Calculated properties

- wurtzite GaN (0001) slab model (space group P63mc, 7 cation layers, no substrate), 2×2 surface unit cell (35 Å²) with 3 each of OH⁻ and H⁺ adsorbed on the positive and negative sides, respectively: r2SCAN+rVV10 (remark: not checked against measurements) bulk-referenced out-of-plane strain between cation planes 1 and 2 (labeled from the face with positive bound polarization charge) 8.3 %, bulk-referenced out-of-plane strain between cation planes 2 and 3 (labeled from the face with positive bound polarization charge) -0.3 %, bulk-referenced out-of-plane strain between cation planes 3 and 4 (labeled from the face with positive bound polarization charge) -0.1 %, bulk-referenced out-of-plane strain between cation planes 4 and 5 (labeled from the face with positive bound polarization charge) -0.1 %, bulk-referenced out-of-plane strain between cation planes 5 and 6 (labeled from the face with positive bound polarization charge) -0.1 %, bulk-referenced out-of-plane strain between cation planes 6 and 7 (labeled from the face with positive bound polarization charge) 0.2 %
- InAlP2 (space group P-4m2) in which C replaces 3.12% of the In atoms (3.4×10²⁰ cm⁻³), ordered alloy host, neutral dopants in a periodic supercell, lattice fixed at undoped r2SCAN values, C_s site, without spin-orbit coupling: LAK on r2SCAN geometries (remark: not checked against measurements; another form is close in energy, and other methods may prefer it) calculated average energy of the spin-majority C p gap state, referenced to the valence-band maximum 0.40 eV, calculated bottom of the majority-spin carbon p level in the gap above the valence band edge 0.33 eV, calculated E_top of the majority-spin C p gap level − E_VBM 0.44 eV, occupied fraction of the majority-spin C p-derived defect level in the energy gap 100 %, localisation on C of the majority-spin C p defect level in the gap 31 %
- monoclinic ZrO2 (P21/c), Ca on Zr's site next to N on O's site, in its lowest form at each charge: HSE (remark: the supercell may bias an open shell's anisotropy; not checked against measurements) change in defect formation energy at -1.5% volumetric strain under hydrostatic deformation, charge state +2, Fermi level at the VBM 244 meV, change in defect formation energy at +1.5% volumetric strain under hydrostatic deformation, charge state +2, Fermi level at the VBM -243 meV, formation enthalpy change of the defect in charge state +2 with -2% equibiaxial strain in the (001) plane, Fermi energy at the valence-band edge 84 meV, formation enthalpy change of the defect in charge state +2 with +2% equibiaxial strain in the (001) plane, Fermi energy at the valence-band edge -305 meV, formation energy relative to the unstrained crystal at -1% strain under [100] uniaxial stress, charge +2, Fermi energy at the valence band edge 108 meV, formation energy relative to the unstrained crystal at +1% strain under [100] uniaxial stress, charge +2, Fermi energy at the valence band edge -110 meV
- reaction Ni(CH2CHCH2)(Cp)* → Ni(CH2CCH2)(Cp)* + H* on Ni-terminated δ-Ni2Si(100) (axes b < a < c) precovered with 1.9 CH2CHCH2 per nm², A = 1.05 nm²: harmonic transition-state theory on RPBE//rev-vdW-DF2 (remark: the layer rearranges into a higher form than its reference, and a lower one may exist; close to its periodic image, so may depend on the cell's size; DFT didn't follow the whole path; may be too fast, as any rise to the separated fragments isn't counted) log10 of the reactive sticking probability at 300 °C, assuming no blocking by the layer -21.8
- Si(110), with one H on each top Si atom, etch step (*Si)(*SiH)2SiBr + H2O(g) → (*Si)(*SiH)SiBr(OH) + *SiH2 (H2O breaking the Si-Si chain bond), 1.25 nm² cell: r2SCAN+rVV10 (remark: not checked against measurements) energy of adsorption before reaction (negative = favourable) -0.19 eV, product energy minus the sum of the isolated reactant energies 0.65 eV
- the reaction Mo(C6H6)(CO)3* → Mo(C6H6)(CO)2* + CO* on Mo(110) precovered with 9.1 CO per nm², 1.75 nm² cell: optB88-vdW//rev-vdW-DF2 (remark: the same calculation in rev-vdW-DF2 missed its lab check on clean surfaces' barriers; the barrier may be too high, as the path starts above the reactants' lowest state; any barrier to entering the layer is left out) transition-state energy relative to the gas-phase reactant -2.74 eV
- Si vacancy decorated with 3 H atoms near the interface of SiO2 on Si-strained Si0.75Ge0.25(001), within Si0.75Ge0.25, 3.5 Å from interface no. 1: r²SCAN (remark: one site in one model; a nearby site is lower; a lower state of another sort isn't counted; includes a wider rearrangement of the stack; not checked against measurements) defect passivation energy with a reservoir of H2 molecules and a mid-gap Fermi level in Si0.75Ge0.25 (negative for an exothermic reaction) -2.08 eV
- vitreous Ga2O3, one Ne atom: transition-state theory on r2SCAN on r2SCAN+rVV10 geometries (remark: not checked against measurements; a learned potential made the glass; uncertain by an order of magnitude or more; a real film may be far more permeable; in some cells the barrier is only a lower bound for its path, or one of the path's saddles is unconfirmed, so the barrier may be too low, or a lower path may be missing) base-10 logarithm of the dilute-gas permeability P in mol/(m s Pa) at 25 °C, median across 5 cells -55.9, base-10 logarithm of the dilute-gas permeability P in mol/(m s Pa) at 200 °C, median across 5 cells -40.5, base-10 logarithm of the dilute-gas permeability P in mol/(m s Pa) at 400 °C, median across 5 cells -32.7
- a-Al2O3/a-InGaZn4O7 stack, In on Al's site (charge 0; 0.9 Å into the amorphous Al2O3 from the interface; nearest its centre are In at 0.0 Å, O at 2.0 Å and O at 2.0 Å) in a stack: PBEsol on HSE06 geometries (remark: atoms' shifts narrowly missed their lab check; one small model of the interface) initial-state contribution to the defect-induced O 1s binding-energy shift of an atom 3.5 Å from the defect's center -0.18 eV, initial-state contribution to the defect-induced Al 2p binding-energy shift of an atom 3.6 Å from the defect's center -0.08 eV
- IGZO (InGaZnO4) (#10), complex of a lithium-for-zinc substitution and a tin-for-indium substitution (LiZn–SnIn), cation-ordered structure, In site coordinated by 6 O, average distance 2.19 Å, total magnetic moment 2 μB for q = +2 and 1 μB for q = +1: HSE (remark: the pair isn't bound at some charges; one charge would lose its carrier to a band; such energies were too low in their lab check) vertical emission energy for radiative electron capture at charge state +2 1.88 eV, Franck-Condon photoionization energy for hole release from charge +2 1.14 eV
- a-In–Ga–Zn–O with cation ratio In:Ga:Zn = 1:1:2, O atom (bonded to 1 In and 2 Zn at 1.87 to 2.09 Å), sample 8, generated by quenching, no defect introduced: HSE06 on r2SCAN geometries (remark: such values missed their lab check; a learned potential made the glass) nuclear quadrupole coupling constant C_Q of ¹⁷O 5.19 MHz
- hydroxylated bixbyite In2O3(111) surface with 3.4 bridging OH/nm², band of the Hf-O stretch of OH bonded to Hf and In (mixed with the In-O stretch of OH bonded to Hf and In; one mode per cell) at the reacting site after the step O-H* + HfCl4 → O-HfCl3* + HCl, simulation cell of 1.8 nm²: r2SCAN+rVV10 (remark: not checked against measurements; the product may have lower forms) infrared intensity I_⊥ (per cell, field perpendicular to the surface plane) 6.8 km/mol
- saturated AlN(10-10) with one Al–NH2 bond per topmost Al and one N–H bond per topmost N, band of the rock of NH2 bonded to Al (the higher in wavenumber of 2 such; one mode per cell) at the reacting site after the step N-H* + Hf(NMe2)4 → N-Hf(NMe2)3* + HNMe2, simulation cell of 0.9 nm²: rev-vdW-DF2 (remark: not checked against measurements; the product may have lower forms) infrared intensity I_⊥ (per cell, field perpendicular to the surface plane) 3.7 km/mol
- Nb4N3 (#139), V impurity, chemical potentials bounded by the elemental phases or spontaneous vacancy formation, competing compounds not considered: PBEsol on r2SCAN geometries (remark: not checked against measurements) equilibrium activation energy for diffusion by the interstitial mechanism, relative to its most stable site (Nb-rich limit) 7.53 eV, equilibrium activation energy for diffusion by the interstitial mechanism, relative to its most stable site (N-rich limit) 9.56 eV
- P6_3mc InN with a substitutional Se_N concentration of 4.5×10²⁰ cm⁻³ (1.39% of N sites), periodically repeated neutral dopants, lattice constants fixed at the undoped r2SCAN values, no SOC: r²SCAN (remark: not checked against measurements) number of free electrons per dopant atom 1
- gaseous ZnEt(OSiH3), name: ethyl(siloxo)zinc: binary-encounter-Bethe (BEB) theory on G0W0 levels//ωB97X-D3(BJ) (remark: not checked against measurements) σ_ion (total, electron impact, 12 eV) 0.397 Å², σ_ion (total, electron impact, 15 eV) 1.87 Å², σ_ion (total, electron impact, 20 eV) 5.01 Å², σ_ion (total, electron impact, 30 eV) 9.55 Å², σ_ion (total, electron impact, 50 eV) 13.4 Å², σ_ion (total, electron impact, 70 eV) 14.4 Å²